Computed values

When Rh on B's site in h-BN in P63/mmc is calculated with HSE06 (remark: less sure for a partly filled d or f shell; the host's gap may be too narrow), the (+1/0) charge transition level above the VBM is 1.26 eV, the (+1/0) charge transition level below the CBM is 4.25 eV, the (0/-1) charge transition level above the VBM is 3.75 eV, the (0/-1) charge transition level below the CBM is 1.76 eV, the (-1/-2) charge transition level above the VBM is 4.74 eV and the (-1/-2) charge transition level below the CBM is 0.78 eV.
When a substitutional Co impurity at the Zn site in zinc oxide is calculated with DD-RSH-CAM (remark: less sure for a partly filled d or f shell; the host's gap may be too wide; this method missed its lab check), the (+1/0) charge transition level above the VBM is 2.05 eV and the (+1/0) charge transition level below the CBM is 1.89 eV.